DFT results

Calculations on the reaction C8H11O2Si* + H2 → C8H12O2Si + H* at a full inhibitor layer of trimethoxy(phenyl)silane (bound by SiPh(OMe)3 → SiC8H11O2* + CH3O*; 1.1 per nm²) on clean (100) surface of TiN (A = 1.78 nm², P = 10 Pa) with transition-state theory on optB88-vdW//r²SCAN+rVV10 (remark: r2SCAN+rVV10 missed its lab check on layers' densities and losses; its electronic state is in doubt; other bonds change too) yield a log10 of the net rate per site in s⁻¹, ignoring competing reactions (150 °C) of -24.0, a log10 of the net rate per site in s⁻¹, ignoring competing reactions (250 °C) of -19.1, a log10 of the net rate per site in s⁻¹, ignoring competing reactions (350 °C) of -15.8 and a log10 of the net rate per site in s⁻¹, ignoring competing reactions (450 °C) of -13.4. Calculations on the reaction MoCl5 → MoCl4* + Cl* at a full inhibitor layer of butanethiol (bound by BuSH → C4H9S* + ½ H2; 5.6 per nm²), less one molecule per cell, on bare Cu(110) (1.08 nm² cell, gas at 10 Pa) with transition-state theory on optB88-vdW//r²SCAN+rVV10 (remark: not checked against measurements; from a constrained structure, not a true saddle; the adsorbed precursor is ionized, so this holds only at about one per cell; the inhibitors move aside, over an unknown barrier; the top may be a constrained point on the way into the layer; with estimated vibrations) yield a log10 of the net rate per site in s⁻¹, ignoring competing reactions (250 °C) of 4.1, a log10 of the net rate per site in s⁻¹, ignoring competing reactions (400 °C) of 3.8 and a log10 of the net rate per site in s⁻¹, ignoring competing reactions (550 °C) of 0.9. With transition-state theory on optB88-vdW//r²SCAN+rVV10, we obtain for the reaction [C3H3N2]H* + Hf(NMe2)4 → [C3H3N2]Hf(NMe2)3* + HNMe2 (Hf(NMe2)4 = tetrakis(dimethylamido)hafnium) at a full inhibitor layer of imidazole (bound by imidazole + OH* → C3H3N2* + H2O; 3.3 per nm²), less one molecule per cell, on amorphous HfO2 with 6.7 OH/nm² (A = 1.19 nm², P = 10 Pa) (remark: not checked against measurements; an unconfirmed saddle; one patch of a glass that a learned potential made; other bonds change too; with estimated vibrations) a log10 of the net rate per site in s⁻¹, ignoring competing reactions (150 °C) of 4.1, a log10 of the net rate per site in s⁻¹, ignoring competing reactions (250 °C) of 4.1 and a log10 of the net rate per site in s⁻¹, ignoring competing reactions (350 °C) of 4.0. With transition-state theory on r²SCAN+rVV10, we obtain for the reaction Ru(tmm)(CO)3 → Ru(tmm)(CO)2* + CO* (Ru(tmm)(CO)3 = tricarbonyl(trimethylenemethane)ruthenium) at a full inhibitor layer of p-toluidine (bound by toluidine → C7H8N* + ½ H2; 1.9 per nm²), less one molecule per cell, on bare Ru(0001) (1.57 nm² cell, gas at 10 Pa) (remark: not checked against measurements; an unconfirmed saddle; the product can fall back, so it assumes a further step that takes 1 s; with estimated vibrations) a log10 of the net rate per site in s⁻¹, ignoring competing reactions (150 °C) of 0.3, a log10 of the net rate per site in s⁻¹, ignoring competing reactions (250 °C) of 0.2 and a log10 of the net rate per site in s⁻¹, ignoring competing reactions (350 °C) of 0.2. With transition-state theory on r²SCAN+rVV10, we obtain for the reaction C8H18O3P* + H2 → OctPO3H2 + H* at a full inhibitor layer of octylphosphonic acid (bound by OctPO3H2 → PC8H18O3* + ½ H2; 5.4 per nm²) on clean tungsten (110) surface (A = 1.48 nm², P = 10 Pa) (remark: this method missed its lab check on layers' densities and losses; the loss may only thin the layer) a log10 of the net rate per site in s⁻¹, ignoring competing reactions (150 °C) of -21.5, a log10 of the net rate per site in s⁻¹, ignoring competing reactions (250 °C) of -14.8, a log10 of the net rate per site in s⁻¹, ignoring competing reactions (350 °C) of -10.3 and a log10 of the net rate per site in s⁻¹, ignoring competing reactions (450 °C) of -7.1. Calculations on the reaction O-H* + Ru(PhEt)(Et-chd) → O-Ru(Et-chd)(PhEt·H)* (Ru(PhEt)(Et-chd) = (1-ethyl-1,4-cyclohexadiene)(ethylbenzene)ruthenium) on a-MoO3 surface (4.1 OH nm⁻²) representing the native oxide of molybdenum (A = 1.46 nm², P = 10 Pa) with transition-state theory on optB88-vdW//r²SCAN+rVV10 (remark: r2SCAN+rVV10 missed its lab check on sticking probabilities; a higher saddle may lie on the way; a lower path may exist; one patch of a glass that a learned potential made; the product can fall back, so it assumes a further step that takes 1 s; with estimated vibrations) yield a log10 of the net rate per site in s⁻¹, ignoring competing reactions (150 °C) of -11.6, a log10 of the net rate per site in s⁻¹, ignoring competing reactions (250 °C) of -9.5, a log10 of the net rate per site in s⁻¹, ignoring competing reactions (350 °C) of -8.0 and a log10 of the net rate per site in s⁻¹, ignoring competing reactions (450 °C) of -7.1. With transition-state theory on ωB97M-V//r²SCAN+rVV10, we obtain for the reaction [C4H12NSi]* + RuCpEt(CO)2 → [C4H12NSi]Ru(C5H5)Et(CO)* + CO (RuCpEt(CO)2 = dicarbonyl(cyclopentadienyl)(ethyl)ruthenium) at a full inhibitor layer of bis(dimethylamino)dimethylsilane (bound by SiMe2(NMe2)2 + H* → SiC4H12N* + C2H7N; 2.1 per nm²), less one molecule per cell, on amorphous SiO2 with 4.1 OH per nm² (1.45 nm² cell, gas at 10 Pa) (remark: not checked against measurements; an unconfirmed saddle; one patch of a glass that a learned potential made; the reference layer relaxed to a lower form; the slab has a lower form; with estimated vibrations) a log10 of the net rate per site in s⁻¹, ignoring competing reactions (150 °C) of -19.0, a log10 of the net rate per site in s⁻¹, ignoring competing reactions (250 °C) of -15.6 and a log10 of the net rate per site in s⁻¹, ignoring competing reactions (350 °C) of -13.3. Calculations on the reaction N-H* + Ru(EtCp)2 → N-Ru(EtCp)* + EtCpH (Ru(EtCp)2 = bis(ethylcyclopentadienyl)ruthenium) at a full inhibitor layer of pinacolborane (bound by HBpin + H* → BC6H12O2* + H2; 1.7 per nm²), less one molecule per cell, on NH2/NH-terminated amorphous Si3N4 (4.3 NH2/nm², 4.3 NH/nm²) (A = 1.16 nm², P = 10 Pa) with transition-state theory on r²SCAN+rVV10 (remark: not checked against measurements; its edge-sharing tetrahedra may be unusually reactive; one patch of a glass that a learned potential made; the slab has a lower form; with estimated vibrations) yield a log10 of the net rate per site in s⁻¹, ignoring competing reactions (150 °C) of -20.3, a log10 of the net rate per site in s⁻¹, ignoring competing reactions (250 °C) of -15.7 and a log10 of the net rate per site in s⁻¹, ignoring competing reactions (350 °C) of -12.6. Calculations on the reaction O-H* + Ru(EtCp)(dmpd) → O-Ru(EtCp)* + Hdmpd (Ru(EtCp)(dmpd) = (2,4-dimethylpentadienyl)(ethylcyclopentadienyl)ruthenium) on amorphous Ta2O5 with 4.7 OH/nm² (A = 1.27 nm², P = 10 Pa) with transition-state theory on ωB97M-V//r²SCAN+rVV10 (remark: r2SCAN+rVV10 missed its lab check on sticking probabilities; a lower path may exist; one patch of a glass that a learned potential made; the product can fall back, so it assumes a further step that takes 1 s; the saddle may be that of another motion; the slab has a lower form) yield a log10 of the net rate per site in s⁻¹, ignoring competing reactions (250 °C) of -3.1, a log10 of the net rate per site in s⁻¹, ignoring competing reactions (350 °C) of -1.7 and a log10 of the net rate per site in s⁻¹, ignoring competing reactions (450 °C) of -0.7. Calculations on the reaction Ru(acac)2(CO)2 → Ru(acac)2(CO)* + CO (Ru(acac)2(CO)2 = bis(acetylacetonato)dicarbonylruthenium) on amorphous Al2O3 with 7.2 OH/nm² (A = 2.22 nm², P = 10 Pa) with transition-state theory on HSE06-D3(BJ)//r²SCAN+rVV10 (remark: r2SCAN+rVV10 missed its lab check on sticking probabilities; a higher saddle may lie on the way; an unconfirmed saddle; an upper limit; one patch of a glass that a learned potential made; the slab has a lower form; with estimated vibrations) yield a log10 of the net rate per site in s⁻¹, ignoring competing reactions (150 °C) of -8.9, a log10 of the net rate per site in s⁻¹, ignoring competing reactions (250 °C) of -7.2, a log10 of the net rate per site in s⁻¹, ignoring competing reactions (350 °C) of -6.6 and a log10 of the net rate per site in s⁻¹, ignoring competing reactions (450 °C) of -6.1. With transition-state theory on rev-vdW-DF2//r²SCAN+rVV10, we obtain for the reaction MoCl5 → MoCl4* + Cl* at a full inhibitor layer of bis(dimethylamino)dimethylsilane (bound by SiMe2(NMe2)2 → SiC4H12N* + C2H6N*; 1.3 per nm²), less one molecule per cell, on bare C54-TiSi2(001) (1.57 nm² cell, gas at 10 Pa) (remark: not checked against measurements; its electronic state is in doubt; the product can fall back, so it assumes a further step that takes 1 s; the slab has a lower form; with estimated vibrations) a log10 of the net rate per site in s⁻¹, ignoring competing reactions (250 °C) of 3.0, a log10 of the net rate per site in s⁻¹, ignoring competing reactions (400 °C) of 2.8 and a log10 of the net rate per site in s⁻¹, ignoring competing reactions (550 °C) of 2.6. With transition-state theory on optB88-vdW//r²SCAN+rVV10, we obtain for the reaction [C4H9S]* + MoCl5 → Cl* + [C4H9S]MoCl4 at a full inhibitor layer of butanethiol (bound by BuSH + OH* → C4H9S* + H2O; 5.8 per nm²) on (0001)-oriented hexagonal La2O3 with a hydroxyl-terminated surface carrying 10.0 OH sites per nm² (A = 1.20 nm², P = 10 Pa) (remark: not checked against measurements; a higher saddle may lie on the way; an unconfirmed saddle; other bonds change too; the slab has a lower form; the surface has many forms, and lower ones may exist; with estimated vibrations) a log10 of the net rate per site in s⁻¹, ignoring competing reactions (250 °C) of -28.1, a log10 of the net rate per site in s⁻¹, ignoring competing reactions (400 °C) of -22.1 and a log10 of the net rate per site in s⁻¹, ignoring competing reactions (550 °C) of -18.3.